{"formula": "P on Ti's site in amorphous Ti42Si8N50", "case": "mean over sites", "xc": "r2SCAN", "remark": "a learned potential made the glass", "Bader effective charge of P, positive for electron loss [e]": 1.92, "atoms-in-molecules (AIM) volume of P [Å3]": 10.2, "magnetic moment of P [Bohr magnetons]": 0, "nearest-neighbor distance of P [angstrom]": 1.68}
{"formula": "sinoite (N₂OSi₂)", "case": "Al_{Si}-P_{Si} complex, charge 0, atom: P with 1 O at 1.52 Å and 3 N at 1.65 Å, part of the defect", "xc": "r2SCAN", "ground-state q_Bader(P) [e]": 3.56}
{"formula": "zinc blende CdTe", "sg": "F4̄3m", "case": "P_{Te}-Hᵢ complex, charge 0, atom: P with 1 H at 1.43 Å and 3 Cd at 2.54 Å, part of the defect", "xc": "r2SCAN", "ground-state q_Bader(P) [e]": -0.08}
{"formula": "4H-CSi", "case": "Cl_{C}-P_{Si} complex, 4H polytype, charge 0, on the C site with 4 Si at 1.88 to 1.90 Å and the Si site with 4 C at 1.89 to 1.90 Å, atom: P with 3 C at 1.81 Å and 3 Si at 2.47 Å, part of the defect", "xc": "r2SCAN", "ground-state q_Bader(P) [e]": 1.32}
{"formula": "zinc blende InP", "case": "Cd_{In}-Hᵢ complex, charge 0, atom: P with 1 H at 1.41 Å and 3 In at 2.57 Å, 1.4 Å from the defect", "xc": "r2SCAN", "ground-state q_Bader(P) [e]": -0.10, "change in P Bader charge relative to the perfect crystal [e]": 0.72}
{"formula": "zinc blende GaP", "case": "Sn_{P} center, charge -1, atom: P with 4 Ga at 2.33 to 2.36 Å, 3.9 Å from the defect", "xc": "r2SCAN", "ground-state q_Bader(P) [e]": -0.80, "change in P Bader charge relative to the perfect crystal [e]": 0.00}
{"formula": "TaN", "sg": "P-6m2", "case": "P trapped at a vacancy of N, P next to 6 Ta and 8 N", "xc": "r2SCAN", "QTAIM atomic charge q(P) [e]": -1.26, "QTAIM atomic basin volume of P [Å3]": 13.8}